DFT results

formula, space group, case, theory, remark, result
LaGaH6, "R-3m, No. 166", -, MACE-MPA-0 (machine-learned potential), -, heat of formation -0.19 eV per atom
GdAgOSe, "P4/nmm, No. 129", -, DD-r2SCANH, -, maximum spin magnetic moment on a single atom 6.939 μ_B
SrSb2, P21/m, -, r2SCAN, -, volume per atom 32.7 A^3/atom
Ba2Mg4CoPt, "Pm, No. 6", -, r2SCAN, doubtful, volume per atom 27.3 A^3/atom
Pd3Au2Ga2, "C2/m, No. 12", "-3% uniaxial strain along [001], other dimensions held", PBEsol, -, mean density of states in a window of roughly ±0.2 eV centred on E_F 0.322 states/eV per atom; energy difference ΔE with respect to the unstrained lattice 8.908 meV atom⁻¹; tension-positive uniaxial stress -6.398 GPa
LiLaTe2, R-3m, -, PBEsol, -, Debye temperature from elastic constants 186.2 K
CaCoSb2, "P4/nmm, No. 129", at 2 GPa, PBEsol, -, net magnetic moment μ 0.14 μB/atom
Ti2Au2C, "R-3m, No. 166", -, PBEsol, -, heat of formation -0.61 eV per atom